Formula, Case, Theory, Remark, Result
bare Mo(110) slab, "reaction [C8H17O3P]H* + MoCl5 → [C8H17O3P]MoCl4* + HCl at a full inhibitor layer of octylphosphonic acid (bound by OctPO3H2 → PC8H18O3* + ½ H2; 5.9 per nm²), 1.54 nm² supercell", rev-vdW-DF2//r2SCAN+rVV10, "not checked against measurements; from a constrained structure, not a true saddle; the adsorbed precursor is ionized, so this holds only at about one per cell", activation barrier (from the adsorbed state) 8.11 eV
bare Ru(0001) slab, "reaction Cu(hfac)2 → C10HCuF12O4* + H* (by C-H scission; Cu(hfac)2 = bis(hexafluoroacetylacetonato)copper) at a full inhibitor layer of (dimethylamino)trimethylsilane (bound by SiMe3(NMe2) → SiC5H14N* + ½ H2; 1.9 per nm²), 1.57 nm² supercell", r2SCAN+rVV10, "not checked against measurements; an unconfirmed saddle; the adsorbed precursor is ionized, so this holds only at about one per cell; the inhibitors move aside, over an unknown barrier", activation barrier (from the adsorbed state) 0.81 eV
"SiO₂(101) (α-cristobalite, 4.9 single SiOH/nm²)", "reaction Mo(PhEt)2 → Mo(PhEt)* + PhEt (Mo(PhEt)2 = bis(ethylbenzene)molybdenum), 1.63 nm² supercell", optB88-vdW//r2SCAN+rVV10, r2SCAN+rVV10 missed its lab check on barriers; a lower path may exist; the products lie above the transition state, activation barrier (from the adsorbed state) 2.33 eV; transition-state energy (relative to the separated reactants) 1.12 eV
amorphous HfO₂ with 6.7×10¹⁴ OH/cm², "reaction [C5H7O2]* + MoCl5 → Cl* + [C5H7O2]MoCl4* at a full inhibitor layer of acetylacetone (enol) (bound by Hacac + OH* → C5H7O2* + H2O; 3.3 per nm²), 1.19 nm² supercell", HSE06-D3(BJ)//r2SCAN+rVV10, "not checked against measurements; an electron may have moved between the precursor and the surface; its electronic state is in doubt; one patch of a glass that a learned potential made; the adsorbed precursor is ionized, so this holds only at about one per cell", activation barrier (from the adsorbed state) 1.51 eV
pristine TiN(100), "reaction RuCpEt(CO)2 → Ru(C5H5)Et(CO)* + CO* (RuCpEt(CO)2 = dicarbonyl(cyclopentadienyl)(ethyl)ruthenium) at a full inhibitor layer of butanethiol (bound by BuSH → C4H9S* + ½ H2; 5.6 per nm²), 1.78 nm² supercell", optB88-vdW//r2SCAN+rVV10, "not checked against measurements; a structure isn't fully relaxed; from a constrained structure, not a true saddle; its electronic state is in doubt; other bonds change too; the reference layer relaxed to a lower form", activation barrier (from the adsorbed state) 5.69 eV
"bare cubic TaN(100), distorted", "reaction SiMe2(NMe2)2 → SiMe2(NMe2)* + NMe2* (SiMe2(NMe2)2 = bis(dimethylamino)dimethylsilane), 1.54 nm² cell", optB88-vdW//r2SCAN+rVV10, r2SCAN+rVV10 missed its lab check on barriers; a structure isn't fully relaxed; its electronic state is in doubt; the ideal slab's distortion is peculiar to this cell, activation barrier (from the adsorbed state) 0.07 eV; transition-state energy (relative to the separated reactants) -2.16 eV
bare Cu(111), "reaction Rh(acac)3 → C15H20O6Rh* + H* (by C-H scission; Rh(acac)3 = tris(acetylacetonato)rhodium), 1.48 nm² cell", RPBE//r2SCAN+rVV10, "r2SCAN+rVV10 missed its lab check on barriers; a lower, reacted state exists", activation barrier (from the adsorbed state) 1.52 eV
"hydroxylated m-ZrO₂(-111) at a bridging OH density of 4.5 per nm², functionalised by O-H* + MoOCl₄ → O-MoOCl₃* + HCl", "reaction MoOCl3* + H2 → MoHOCl2* + HCl, 1.33 nm² supercell", rev-vdW-DF2//r2SCAN+rVV10, not checked against measurements, activation barrier (from the adsorbed state) 1.30 eV; transition-state energy (relative to the separated reactants) 1.16 eV; reaction energy (from the separated reactants to the adsorbed products) 1.08 eV; reaction energy (from the separated reactants to the separated products) 1.19 eV; desorption energy of the gaseous product 0.11 eV
bare W(110), "reaction [C2H3O2]* + Hf(MeCp)2Me2 → Me* + [C2H3O2]Hf(MeCp)2Me* (Hf(MeCp)2Me2 = dimethylbis(methylcyclopentadienyl)hafnium) at a full inhibitor layer of acetic acid (bound by AcOH → C2H3O2* + ½ H2; 7.4 per nm²), 1.48 nm² cell", rev-vdW-DF2//r2SCAN+rVV10, "not checked against measurements; from a constrained structure, not a true saddle; its electronic state is in doubt", activation barrier (from the adsorbed state) 7.25 eV
amorphous Si₃N₄ bearing 4.3 fluorine atoms and 4.3 NH groups per square nanometer, "reaction F* + Hf(OtBu)4 → OtBu* + HfF(OtBu)3 (Hf(OtBu)4 = tetrakis(tert-butoxo)hafnium), 1.16 nm² supercell", ωB97M-V//r2SCAN+rVV10, r2SCAN+rVV10 missed its lab check on barriers; crowded by its periodic images; its edge-sharing tetrahedra may be unusually reactive; one patch of a glass that a learned potential made; the slab has a lower form, activation barrier (from the adsorbed state) 1.16 eV; transition-state energy (relative to the separated reactants) -0.25 eV
H-terminated Si(110) (one H per top-layer Si atom), "reaction Si-H* + MoCl5 → Si-Cl* + MoHCl4, 1.25 nm² supercell", rev-vdW-DF2//r2SCAN+rVV10, r2SCAN+rVV10 missed its lab check on barriers, activation barrier (from the adsorbed state) 0.88 eV; transition-state energy (relative to the separated reactants) 0.40 eV
H-terminated Si₀.₅Ge₀.₅(100)-(2×1) (one H per dimer atom), "reaction MoO2Cl2 → MoO2Cl2* (in which the surface's Ge-Si bond parts), 1.22 nm² supercell", r2SCAN+rVV10, this method missed its lab check on barriers; a spin crossing wasn't calculated; one random arrangement of the alloy, activation barrier (from the adsorbed state) 0.95 eV; transition-state energy (relative to the separated reactants) 0.49 eV
"4H-SiC(0001), with one H on each top Si atom", "reaction Si-H* + Hf(OtBu)4 → Si-OtBu* + HfH(OtBu)3 (Hf(OtBu)4 = tetrakis(tert-butoxo)hafnium), 1.56 nm² cell", optB88-vdW//r2SCAN+rVV10, r2SCAN+rVV10 missed its lab check on barriers; a lower path may exist; on the hexagonally stacked one of this polytype's two terraces, activation barrier (from the adsorbed state) 2.88 eV; transition-state energy (relative to the separated reactants) 1.91 eV
"amorphous Al2O3 with 7.2 OH per nm², carrying the product of O-H* + RuCpEt(CO)2 → O-RuEt(CO)2* + CpH", "reaction RuEt(CO)2* + H2 → RuH(CO)2* + C2H6, 1.11 nm² supercell", HSE06-D3(BJ)//r2SCAN+rVV10, not checked against measurements; a higher saddle may lie on the way; one patch of a glass that a learned potential made; the precursor's own reaction is doubtful; the slab has a lower form, activation barrier (from the adsorbed state) 0.50 eV; transition-state energy (relative to the separated reactants) 0.42 eV
bare Pt(111), "reaction [C4H7O]* + MoCl5 → Cl* + [C4H7O]MoCl4* at a full inhibitor layer of butanal (bound by butanal → C4H7O* + ½ H2; 5.4 per nm²), 1.67 nm² cell", r2SCAN+rVV10, "not checked against measurements; an unconfirmed saddle; the adsorbed precursor is ionized, so this holds only at about one per cell; the reference layer relaxed to a lower form", activation barrier (from the adsorbed state) 1.47 eV